{"compound": "Si", "space_group": "Fd-3m", "system": "Mn on Si's site at the perfect screw dislocation, Burgers vector 1/2⟨110⟩, line along ⟨110⟩, core structure: glide set, reconstructed with a double period, one defect per 15.4 Å of line", "method": "HSE06 on r2SCAN geometries", "remark": "the same calculation in r2SCAN missed its lab check", "dislocation binding energy of the defect with charge 0, positive if attractive [eV]": 1.53}
{"compound": "carbon", "space_group": "Fd-3m, cubic", "system": "substitutional Co on the C site at the 30° Shockley partial dislocation, Burgers vector 1/6⟨112⟩, line along ⟨110⟩, glide plane (111), core structure: glide set, with its core atoms paired along the line, one defect per 10.1 Å of line", "method": "HSE06 on r2SCAN geometries", "remark": "the same calculation in r2SCAN missed its lab check in Si", "binding energy to the dislocation (positive = attractive) for a mid-gap Fermi level, charge state -1 at the core and 0 in the bulk [eV]": 2.68, "dislocation binding energy of the defect with charge +1, positive if attractive [eV]": 1.51, "dislocation binding energy of the defect with charge 0, positive if attractive [eV]": 2.53, "dislocation binding energy of the defect with charge -1, positive if attractive [eV]": 3.30, "dislocation binding energy of the defect with charge -2, positive if attractive [eV]": 3.08}
{"compound": "elemental tantalum", "space_group": "Im-3m, cubic", "system": "Nb_Ta at the 1/2⟨111⟩ edge dislocation, b = 1/2⟨111⟩, ξ ∥ ⟨112⟩, (110) glide plane, defect repeated periodically every 8.0 Å along the line", "method": "DFT-PBEsol", "remark": "the same calculation in r2SCAN missed its lab check", "defect–dislocation binding energy, positive for attraction [eV]": 0.06}
{"compound": "W", "space_group": "Im-3m", "system": "Ni on W's site at the ⟨100⟩ edge dislocation, Burgers vector ⟨100⟩, line along ⟨011⟩, glide plane (011), one defect per 8.9 Å of line", "method": "r2SCAN on PBEsol geometries", "remark": "this method missed its lab check", "defect–dislocation binding energy, positive for attraction [eV]": 2.58}
{"compound": "gallium mononitride", "space_group": "P63mc, hexagonal", "system": "As substituting for N at an undissociated basal screw dislocation, Burgers vector 1/3⟨11-20⟩, line along ⟨11-20⟩, core structure: shuffle set, in the middle of a six-membered ring, one defect per 12.7 Å of line", "method": "DFT-r2SCAN", "remark": "this method missed its lab check in Si", "binding energy to the dislocation (positive = attractive) at a Fermi level 0.16 eV above the VBM [eV]": 2.33, "binding energy to the dislocation (positive = attractive) at a Fermi level 2.15 eV above the VBM [eV]": 1.28}
{"compound": "Pt", "space_group": "Fm-3m", "system": "Mg on Pt's site at the 1/2⟨110⟩ 60° dislocation, Burgers vector 1/2⟨110⟩, line along ⟨110⟩, glide plane (111), one defect per 8.3 Å of line", "method": "RPBE on PBEsol geometries", "remark": "the same calculation in r2SCAN missed its lab check in other metals", "defect–dislocation binding energy, positive for attraction [eV]": 0.06}
{"compound": "Ge", "space_group": "Fd-3m", "system": "Ni on Ge's site at the 90° Shockley partial, Burgers vector 1/6⟨112⟩, line along ⟨110⟩, glide plane (111), core structure: glide set, with the single-period reconstruction, one defect per 16.1 Å of line", "method": "HSE06 on r2SCAN geometries", "remark": "the same calculation in r2SCAN missed its lab check in Si; the clean core has a lower form, which was corrected for; an electronic state is unsure", "binding energy to the dislocation (positive = attractive) at a Fermi level 0.04 eV above the VBM [eV]": 1.38, "binding energy to the dislocation (positive = attractive) at a Fermi level 0.61 eV above the VBM [eV]": 1.09}
{"compound": "carborundum", "space_group": "F-43m, cubic", "system": "Cu_Si at the Si core of the Lomer edge dislocation, Burgers vector 1/2⟨110⟩, line along ⟨110⟩, glide plane (001), core structure: 5/7 ring, one defect per 12.3 Å of line", "method": "DFT-r2SCAN", "remark": "this method missed its lab check in Si; the crystal between the cell's cores is strongly sheared", "binding energy to the dislocation (positive = attractive) for a mid-gap Fermi level, charge state -1 at the core and 0 in the bulk [eV]": 1.15, "dislocation binding energy of the defect with charge +1, positive if attractive [eV]": 1.50, "dislocation binding energy of the defect with charge 0, positive if attractive [eV]": 1.07, "dislocation binding energy of the defect with charge -1, positive if attractive [eV]": 1.38, "dislocation binding energy of the defect with charge -2, positive if attractive [eV]": 1.38}
{"compound": "aluminium arsenide", "space_group": "F-43m, cubic", "system": "B_Al at the As core of the 30° Shockley partial dislocation, Burgers vector 1/6⟨112⟩, line along ⟨110⟩, glide plane (111), core structure: glide set, with its core atoms paired along the line, one defect per 16.1 Å of line", "method": "dielectric-dependent r2SCAN hybrid on r2SCAN geometries", "remark": "the same calculation in r2SCAN missed its lab check in Si", "dislocation binding energy of the defect with charge 0, positive if attractive [eV]": 0.32}
{"compound": "gallium monoarsenide", "space_group": "F-43m, cubic", "system": "F interstitial at the As-core 30° Shockley partial dislocation, Burgers vector 1/6⟨112⟩, line along ⟨110⟩, glide plane (111), core structure: glide set, with its core atoms paired along the line, one defect per 16.0 Å of line", "method": "DFT-r2SCAN", "remark": "this method missed its lab check in Si; includes the potential of a charged line, which depends on the cell", "binding energy to the dislocation (positive = attractive) at a Fermi level 0.1 eV above the VBM [eV]": 1.14, "binding energy to the dislocation (positive = attractive) at a Fermi level 0.65 eV above the VBM [eV]": 1.14}
{"compound": "gallium(III) antimonide", "space_group": "F-43m, cubic", "system": "H interstitial at the Sb-core 90° Shockley partial dislocation, Burgers vector 1/6⟨112⟩, line along ⟨110⟩, glide plane (111), core structure: glide set, with the double-period reconstruction, one defect per 17.3 Å of line", "method": "HSE06 on r2SCAN geometries", "remark": "the same calculation in r2SCAN missed its lab check in Si; includes the potential of a charged line, which depends on the cell; an electronic state is unsure", "binding energy to the dislocation (positive = attractive) at a Fermi level 0.1 eV above the VBM [eV]": 0.42, "binding energy to the dislocation (positive = attractive) at a Fermi level 0.58 eV above the VBM [eV]": 1.35}
{"compound": "indium monophosphide", "space_group": "F-43m, cubic", "system": "In-site Mn at a perfect 60° dislocation with In core, Burgers vector 1/2⟨110⟩, line along ⟨110⟩, glide plane (111), core structure: glide set, with a 5/7 ring and a single period, one defect per 16.7 Å of line", "method": "DFT-r2SCAN", "remark": "this method missed its lab check in Si; includes the potential of a charged line, which depends on the cell", "dislocation binding energy of the defect with charge -1, positive if attractive [eV]": 0.26}
{"compound": "gallium monophosphide", "space_group": "F-43m, cubic", "system": "As substituting for Ga at the P core of the full 60° dislocation, Burgers vector 1/2⟨110⟩, line along ⟨110⟩, glide plane (111), core structure: glide set, with a 5/7 ring and a single period, one defect per 15.4 Å of line", "method": "dielectric-dependent r2SCAN hybrid on r2SCAN geometries", "remark": "the same calculation in r2SCAN missed its lab check in Si", "binding energy to the dislocation (positive = attractive) for a mid-gap Fermi level, charge state 0 at the core and +1 in the bulk [eV]": 1.21}
{"compound": "Zr", "space_group": "P63/mmc", "system": "V on Zr's site at the prismatic ⟨a⟩ edge dislocation, Burgers vector 1/3⟨11-20⟩, line along [0001], glide plane (1-100), one defect per 10.2 Å of line", "method": "DFT-PBEsol", "remark": "the same calculation in r2SCAN missed its lab check in other metals", "defect–dislocation binding energy, positive for attraction [eV]": 0.67}
{"compound": "AlN", "space_group": "P63mc", "system": "Fe on Al's site at the perfect basal screw dislocation, Burgers vector 1/3⟨11-20⟩, line along ⟨11-20⟩, core structure: shuffle set, in the middle of a six-membered ring, one defect per 12.4 Å of line", "method": "DFT-r2SCAN", "remark": "this method missed its lab check in Si", "binding energy to the dislocation (positive = attractive) at a Fermi level 0.28 eV above the VBM [eV]": 1.06, "binding energy to the dislocation (positive = attractive) at a Fermi level 4.6 eV above the VBM [eV]": 1.56}
{"compound": "zinc monoxide", "space_group": "P63mc, hexagonal", "system": "sodium interstitial at a perfect basal screw dislocation with b = 1/3⟨11-20⟩, Burgers vector 1/3⟨11-20⟩, line along ⟨11-20⟩, core structure: shuffle set, in the middle of a six-membered ring, one defect per 12.9 Å of line", "method": "HSE06 on r2SCAN geometries", "remark": "the same calculation in r2SCAN missed its lab check in Si", "binding energy to the dislocation (positive = attractive) at a Fermi level 0.03 eV above the VBM [eV]": 0.31, "binding energy to the dislocation (positive = attractive) at a Fermi level 2.46 eV above the VBM [eV]": 0.31}